DFT results

- ScGa2 (Imma, #74): r2SCAN meta-GGA resistivity ρ_a at T = 300 K 31 μΩ-cm, 300 K resistivity in the b direction 21 μΩ-cm, c-axis resistivity at 300 K 29 μΩ-cm
- ZrGa (I41/amd, #141): r2SCAN meta-GGA resistivity ρ_a at T = 300 K 26 μΩ-cm, c-axis resistivity at 300 K 67 μΩ-cm
- Re3N (P-6m2, #187): r2SCAN meta-GGA resistivity ρ_a at T = 300 K 17 μΩ-cm, c-axis resistivity at 300 K 11 μΩ-cm
- Pt2Ge (I4/mmm, #139): PBEsol + SOC resistivity ρ_a at T = 300 K 7.9 μΩ-cm, c-axis resistivity at 300 K 5.7 μΩ-cm